DFT results

formula & symmetry & system & method & remark & result \\
\hline
SrPdCuZn & R3m & - & HSE06 & - & atomic volume 22.0 A^3/atom \\
ordered MnSi$_{0.5}$Ge$_{0.5}$ & No. 4 & -0.8% biaxial strain in the (001) plane & HSE06 & - & N(E) within ~0.2 eV of E$_F$ 0.296 states/eV per atom; spin polarization near E$_F$ -12.89 %; maximum local spin moment 2.742 μ_B \\
GdO$_2$ & No. 225 & - & SevenNet-l3i5 (machine-learned potential) & - & atomic volume 13.9 A^3/atom \\
Fe$_2$Ga$_2$O$_5$ & No. 164 & - & BEEF-vdW & - & net magnetization 0.91 μB/atom \\
Zn$_2$MoO$_4$ & No. 15 & +2.4% uniaxial strain along [010] & PBEsol & - & hole effective mass m$_h$* harmonically averaged over directions 0.316 m_0; energy difference ΔE with respect to the unstrained lattice 1.415 meV per atom; σ (uniaxial, tension positive) 1.671 GPa \\
ordered Ba$_{0.5}$Sr$_{0.5}$NiSn & No. 8 & +1.5% biaxial strain in the (001) plane & PET-MAD-S 1.6 (machine-learned potential) & - & atomic volume 27.0 A^3/atom \\
ordered Cs$_{0.5}$Rb$_{0.5}$MgSb$_{0.75}$As$_{0.25}$ & No. 107 & on the lattice of Cs2K2Mg4Sb3As & LDA & - & hole effective mass m$_h$* harmonically averaged over directions 0.486 m_0 \\
Cs2PbTe2 & Ibam & - & PBEsol+D3(BJ) & doubtful: it includes the strain energy of another functional's geometry & E$_f$ -0.81 eV per atom \\
Pd$_6$Au$_5$Ag & No. 10 & - & EAM (force field) & - & bulk modulus B$_0$ 173 GPa \\
Cd$_5$Zn$_2$Se$_2$Te$_5$ & No. 160 & +0.8% uniaxial strain along [0001] & r²SCAN & - & unit-cell parameter a 4.446 Å; unit-cell edge length c 77.54 Å; ρ$_{calc}$ 5.587 g/cm3; average distance from each atom to its closest neighbor 2.707 Å; shortest Se–neighbor distance in the first coordination shell 2.644 Å; maximum distance from Se to its first-shell neighbors 2.700 Å \\
Ir$_3$Co & No. 139 & +2% uniaxial strain along [001], other dimensions held & LDA & - & N(E) within ~0.2 eV of E$_F$ 1.242 states/eV per atom; mean Fermi velocity ⟨v$_F$⟩ 4.245 10⁵ m/s; spin polarization near E$_F$ -0.97 %; maximum local spin moment 0.426 μ_B \\
ordered InP$_{0.375}$Sb$_{0.625}$ & No. 21 & - & r²SCAN & - & atomic volume 25.0 A^3/atom \\